| formula | space group | method | remark | wavenumber of the most intense infrared absorption band [cm-1] |
|---|---|---|---|---|
| C3 Ca2 Li2 O9 | Amm2, #38 | DFT-r2SCAN | with a line 96% as strong at 1501 cm⁻¹ | 1437 |
| CaLaH4F | R3m | DFT-r2SCAN | with a line 96% as strong at 693 cm⁻¹ | 664 |